- 4H-SiC(0001), with one H on each top Si atom, etch step (*C)3SiH + H2O(g) → (*C)2SiH(OH) + *CH (H2O breaking the Si-C back bond), 0.98 nm² cell: transition-state theory on rev-vdW-DF2//r2SCAN+rVV10 (remark: r2SCAN+rVV10 missed its lab check on barriers; on the hexagonally stacked one of this polytype's two terraces) common logarithm of the rate in s⁻¹ per empty site for crossing the barrier from the gas at 1 Torr and 25 °C -35.8, common logarithm of the rate in s⁻¹ per empty site for crossing the barrier from the gas at 1 Torr and 250 °C -19.6, common logarithm of the rate in s⁻¹ per empty site for crossing the barrier from the gas at 1 Torr and 600 °C -10.8, log10 of the rate constant in s⁻¹ for reaction from the adsorbed state at 25 °C -29.7
- hydrogen-covered silicon (001)-2×1 surface with its in-plane lattice parameter changed by +1.5%, reaction GeH4(g) + H* → GeH3* + H2(g) (exchange with a surface group; the molecule's Ge atom gives one of its own H atoms to the leaving group, and takes the surface's) at a surface Si atom, 2.44 nm² cell: transition-state theory on ωB97M-V//r2SCAN+rVV10 (remark: not checked against measurements; a lower path may exist) lg(r/s⁻¹) per free surface site, gas → TS, 1 Torr, 400 °C -10.4, lg(r/s⁻¹) per free surface site, gas → TS, 1 Torr, 600 °C -6.8, lg(r/s⁻¹) per free surface site, gas → TS, 1 Torr, 800 °C -4.4, lg(r/s⁻¹) per free surface site, gas → TS, 1 Torr, 1000 °C -2.8, log10 of the rate constant in s⁻¹ from the adsorbed state at 400 °C -3.1, log10 of the rate constant in s⁻¹ from the adsorbed state at 600 °C 0.8